Zr3Ta2C5 in R-3m
functional: linear response in r2SCAN
EPC constant λ: 0.56

ζ-Ta4C3
functional: linear response in r2SCAN
EPC constant λ: 0.31

CaRu2Si2 in I4/mmm
functional: linear response in r2SCAN
EPC constant λ: 0.16

BaPd2In3 in Cmcm
functional: linear response in PBEsol
EPC constant λ: 0.43

Sc5O7 in C2/m
functional: linear response in r2SCAN
EPC constant λ: 0.30

Zr4BN2 in Cmcm
functional: linear response in r2SCAN
EPC constant λ: 0.36

NbTcAl in P4/nmm
functional: linear response in r2SCAN
EPC constant λ: 0.20

GaGeO2 in R3m
functional: linear response in r2SCAN
EPC constant λ: 0.81

ScTi4N5 in Immm
functional: linear response in r2SCAN
EPC constant λ: 0.68

Sr3Cu4Ge4 in Immm
functional: linear response in r2SCAN
EPC constant λ: 0.42

Nb2Se in P4/nmm
functional: linear response in r2SCAN
EPC constant λ: 0.91

SrMgIn3 in I-4m2
functional: linear response in r2SCAN
EPC constant λ: 0.30

ZrRhCu in Cmcm
functional: linear response in r2SCAN
EPC constant λ: 0.41

ZrTi2Ni in Cmcm
functional: linear response in r2SCAN
EPC constant λ: 0.344

Hf3InC2 MAX phase
functional: linear response in r2SCAN
EPC constant λ: 0.22

ThNbSi3 in P63/mmc
functional: linear response in r2SCAN
EPC constant λ: 0.25